pristine TiN(100), C atom (bonded to 2 H, C and I) of intact adsorbed EtI, at a coverage of 0.86/nm² by r2SCAN on r2SCAN+rVV10 geometries -> net Bader charge of the carbon atom in the ground state -0.18 e, Bader charge of C with the core hole (hole charge included) -1.08 e, number of electrons gained by the adsorbate on core-hole formation from Bader analysis, which overestimates the charge transfer 1.13